Computed values

Crystal; Functional; Remark; log₁₀ of the desorption rate coefficient in s⁻¹ at 200 °C; log₁₀ of the desorption rate coefficient in s⁻¹ at 300 °C; log₁₀ of the desorption rate coefficient in s⁻¹ at 400 °C
HN(CH3)2 adsorbed on the Mo/N-terminated (001) surface of β-Mo2N; detailed balance with unit sticking on rev-vdW-DF2; this method missed its lab check on binding energies; 2.1; 4.7; 6.4
CpH adsorbed on Rh(111); detailed balance with unit sticking on r²SCAN+rVV10//rev-vdW-DF2; "the same calculation in rev-vdW-DF2 missed its lab check on binding energies; the slab's lower magnetic state isn't used"; -9.9; -5.1; -1.7
HCN on Co/Si-terminated CoSi(100); detailed balance with unit sticking on r²SCAN+rVV10//rev-vdW-DF2; "the same calculation in rev-vdW-DF2 missed its lab check on binding energies; the slab's lower magnetic state isn't used"; 1.3; 4.0; 5.8
CH3NH2 adsorbed on Al/Sc-terminated Al3Sc(111); detailed balance with unit sticking on r²SCAN+rVV10//rev-vdW-DF2; the same calculation in rev-vdW-DF2 missed its lab check on binding energies; 3.9; 6.0; 7.4